Simulation summary

| compound | space group | method | result | measured |
|---|---|---|---|---|
| ReRuSiP | P2₁, no. 4 | r2SCAN meta-GGA | theoretical density 10.58 g/cm³; E_compound − E_competing phases 106 meV/atom; cohesive energy 5.90 eV atom⁻¹ | - |
| Rb₂PdP₂ | Cmcm, no. 63 | DFT (PBE) | theoretical density 3.77 g/cm³; E_compound − E_competing phases -122 meV/atom; cohesive energy 2.97 eV atom⁻¹ | - |
| La3Pd3GeP2 | P63/mmc | r2SCAN meta-GGA | theoretical density 7.37 g/cm³; E_compound − E_competing phases 2 meV/atom; cohesive energy 5.16 eV atom⁻¹; density of states at the Fermi energy 0.19 per eV per atom | - |
| Th₂N₂Se | P3̄m1, no. 164 | r2SCAN meta-GGA | theoretical density 9.32 g/cm³; E_compound − E_competing phases -305 meV/atom; cohesive energy 7.00 eV atom⁻¹ | density = 9.43 g/cm³ (Ce2O2S type, X-ray density, X-ray diffraction) |
| ZrI₂Cl | Pmm2, no. 25 | r²SCAN+rVV10 | theoretical density 4.46 g/cm³; E_compound − E_competing phases 19 meV/atom; cohesive energy 3.98 eV atom⁻¹ | - |
| CuFeO₂ | Pna2₁, no. 33 | r2SCAN meta-GGA | theoretical density 5.44 g/cm³; E_compound − E_competing phases 97 meV/atom; cohesive energy 4.71 eV atom⁻¹ | CuFeO2 (delafossite, R-3m): density = 5.503 g/cm³ (calculated from lattice constants, X-ray cell) |
| alpha-MnSe | Fm-3m | DFT (PBE) | theoretical density 5.66 g/cm³; E_compound − E_competing phases 71 meV/atom; cohesive energy 3.63 eV atom⁻¹ | density = 5.45 g/cm³, cohesive energy = 680 kJ/mol (heats of formation) |
| Sc₂CdAl | Fm3̄m, no. 225 | r2SCAN meta-GGA | theoretical density 4.61 g/cm³; cohesive energy 3.57 eV atom⁻¹; density of states at the Fermi energy 0.74 per eV per atom | - |
| Li₄I₃Br | I4̄2m, no. 121 | r²SCAN+rVV10 | theoretical density 3.35 g/cm³; E_compound − E_competing phases 10 meV/atom; cohesive energy 2.98 eV atom⁻¹ | - |
| K2MnBr6 | I4/m | r²SCAN+U+rVV10 | theoretical density 3.88 g/cm³; E_compound − E_competing phases 45 meV/atom | - |
| LaPtAl₃ | I4mm, no. 107 | DFT (PBE) | theoretical density 6.69 g/cm³; E_compound − E_competing phases -18 meV/atom; cohesive energy 4.86 eV atom⁻¹; density of states at the Fermi energy 0.53 per eV per atom | - |
| Mg5PbBi2 | P-3m1 | r2SCAN meta-GGA | theoretical density 5.51 g/cm³; E_compound − E_competing phases 36 meV/atom; cohesive energy 2.22 eV atom⁻¹; density of states at the Fermi energy 0.03 per eV per atom | - |
| Fr2Rb2V3F10 | C2/m | r²SCAN+U | theoretical density 5.09 g/cm³; E_compound − E_competing phases 42 meV/atom | - |
| rhombohedral PbZrO₃ | R3c, no. 161 | DFT (PBE) | theoretical density 7.76 g/cm³; E_compound − E_competing phases 20 meV/atom; cohesive energy 6.17 eV atom⁻¹ | PbZrO3 (Pbam): density = 8.3 g/cm³ |
| ScAl₃O₆ | R3, no. 146 | r2SCAN meta-GGA | theoretical density 4.01 g/cm³; E_compound − E_competing phases 56 meV/atom; cohesive energy 6.57 eV atom⁻¹ | - |
| NbS2Cl2 | C2/m | r2SCAN meta-GGA | theoretical density 3.29 g/cm³; E_compound − E_competing phases -42 meV/atom; cohesive energy 4.20 eV atom⁻¹ | density = 3.45 g/cm³ (monoclinic, X-ray density) |